Crystal & Space group & Method & Result \\
\hline
Li2Fe(SO4)2 & P21/c & r2SCAN+U & average Bader volume of Li 3.1 Å³; average Bader volume of Fe 9.9 Å³; average Bader volume of S 3.4 Å³; average Bader volume of O 15.8 Å³ \\
HgAgLiBr$_{4}$ & Imma & r2SCAN+rVV10 & average Bader volume of Li 4.0 Å³; average Bader volume of Ag 19.5 Å³; average Bader volume of Hg 26.7 Å³; average Bader volume of Br 35.0 Å³ \\
Sn$_{5}$Fe$_{2}$La$_{4}$ & P$\bar{1}$ & r2SCAN & average Bader volume of La 25.6 Å³; average Bader volume of Fe 16.8 Å³; average Bader volume of Sn 33.0 Å³ \\
Rh$_{2}$Ca$_{2}$O$_{7}$ & Fd$\bar{3}$m & r2SCAN & average Bader volume of Ca 11.4 Å³; average Bader volume of Rh 10.3 Å³; average Bader volume of O 12.6 Å³ \\
ZnAl2Br8 & C2/m & r2SCAN+rVV10 & average Bader volume of Zn 11.6 Å³; average Bader volume of Al 5.3 Å³; average Bader volume of Br 38.3 Å³ \\
CuLiNaH$_{3}$ & P2$_{1}$/m & r2SCAN & average Bader volume of Na 9.9 Å³; average Bader volume of Li 3.6 Å³; average Bader volume of Cu 16.1 Å³; average Bader volume of H 12.6 Å³ \\
InPdY$_{2}$ & P4/mmm & r2SCAN & average Bader volume of Y 16.9 Å³; average Bader volume of Pd 30.6 Å³; average Bader volume of In 31.9 Å³ \\
ZnMnF6 & P-31c & r2SCAN+U & average Bader volume of Zn 8.5 Å³; average Bader volume of Mn 6.2 Å³; average Bader volume of F 12.7 Å³ \\
AlWCo$_{2}$ & P4/mmm & r2SCAN & average Bader volume of Co 14.7 Å³; average Bader volume of W 14.6 Å³; average Bader volume of Al 5.5 Å³ \\
LaAs$_{3}$ & C2/m & r2SCAN & average Bader volume of La 22.0 Å³; average Bader volume of As 24.3 Å³ \\
NiTl$_{2}$I$_{2}$Cl$_{2}$ & Fmmm & r2SCAN+U+rVV10 & average Bader volume of Tl 31.0 Å³; average Bader volume of Ni 17.2 Å³; average Bader volume of I 46.9 Å³; average Bader volume of Cl 29.5 Å³ \\
CePtGa3 & I4mm & r2SCAN & average Bader volume of Ce 21.5 Å³; average Bader volume of Pt 25.3 Å³; average Bader volume of Ga 17.1 Å³ \\
Sn$_{5}$InLa$_{2}$ & Pbam & r2SCAN & average Bader volume of La 23.1 Å³; average Bader volume of In 26.7 Å³; average Bader volume of Sn 29.5 Å³ \\
PtSmSi & I4$_{1}$md & r2SCAN & average Bader volume of Sm 18.1 Å³; average Bader volume of Pt 27.3 Å³; average Bader volume of Si 16.8 Å³ \\
La3Mg4Rh4 & Immm & r2SCAN & average Bader volume of La 22.7 Å³; average Bader volume of Mg 7.3 Å³; average Bader volume of Rh 35.0 Å³ \\
Pt$_{7}$ScSr$_{2}$P$_{3}$ & I$\bar{4}$m2 & r2SCAN & average Bader volume of Sr 15.9 Å³; average Bader volume of Sc 9.4 Å³; average Bader volume of Pt 20.4 Å³; average Bader volume of P 15.4 Å³ \\
CrN & Immm & r2SCAN & average Bader volume of Cr 7.6 Å³; average Bader volume of N 10.2 Å³ \\
ZnYCa & I4mm & r2SCAN & average Bader volume of Ca 17.6 Å³; average Bader volume of Y 31.2 Å³; average Bader volume of Zn 35.9 Å³ \\
C$_{26}$H$_{26}$Br$_{2}$CuN$_{6}$O$_{2}$S$_{2}$ & P$\bar{1}$ & r2SCAN+rVV10 & average Bader volume of Br 40.3 Å³ \\
Pd$_{14}$NiCo & Amm2 & r2SCAN & average Bader volume of Co 11.2 Å³; average Bader volume of Ni 11.3 Å³; average Bader volume of Pd 15.1 Å³ \\
Sn$_{2}$RhMg & Cmcm & r2SCAN & average Bader volume of Mg 7.2 Å³; average Bader volume of Rh 25.3 Å³; average Bader volume of Sn 24.4 Å³ \\
Pd$_{7}$Ba$_{3}$B$_{2}$ & R$\bar{3}$m & r2SCAN & average Bader volume of Ba 23.3 Å³; average Bader volume of Pd 19.9 Å³; average Bader volume of B 7.8 Å³ \\
TiV2AuN & P4/mmm & r2SCAN & average Bader volume of Ti 9.4 Å³; average Bader volume of V 10.4 Å³; average Bader volume of Au 25.3 Å³; average Bader volume of N 10.3 Å³ \\
CBrF$_{3}$ & P2$_{1}$/c & r2SCAN+rVV10 & average Bader volume of C 3.2 Å³; average Bader volume of Br 35.5 Å³; average Bader volume of F 14.9 Å³ \\
Ti2WFe5B2 & P4/mbm & r2SCAN & average Bader volume of Ti 9.1 Å³; average Bader volume of W 14.7 Å³; average Bader volume of Fe 11.6 Å³; average Bader volume of B 8.2 Å³ \\
SnZn$_{7}$La$_{2}$ & P$\bar{4}$m2 & r2SCAN & average Bader volume of La 23.4 Å³; average Bader volume of Zn 18.4 Å³; average Bader volume of Sn 25.9 Å³ \\
Zn$_{2}$Ir$_{7}$Y$_{3}$ & R$\bar{3}$m & r2SCAN & average Bader volume of Y 14.3 Å³; average Bader volume of Ir 20.0 Å³; average Bader volume of Zn 12.1 Å³ \\
MnAg$_{5}$Te$_{6}$ & C2/m & r2SCAN+rVV10 & average Bader volume of Ag 19.5 Å³; average Bader volume of Mn 13.0 Å³; average Bader volume of Te 30.1 Å³ \\
In$_{4}$Ba$_{5}$Te$_{4}$S$_{7}$ & Imm2 & r2SCAN+rVV10 & average Bader volume of Ba 27.6 Å³; average Bader volume of In 20.9 Å³; average Bader volume of Te 44.6 Å³; average Bader volume of S 32.9 Å³ \\
CoCsF$_{6}$ & C2/m & r2SCAN+U & average Bader volume of Cs 35.7 Å³; average Bader volume of Co 5.7 Å³; average Bader volume of F 15.7 Å³ \\
In$_{3}$Sr$_{4}$Ge & Pmm2 & r2SCAN & average Bader volume of Sr 23.2 Å³; average Bader volume of In 46.1 Å³; average Bader volume of Ge 43.0 Å³ \\
CeSc$_{3}$B$_{4}$O$_{12}$ & R32 & r2SCAN+U & average Bader volume of Ce 18.0 Å³; average Bader volume of Sc 8.4 Å³; average Bader volume of B 1.5 Å³; average Bader volume of O 14.4 Å³ \\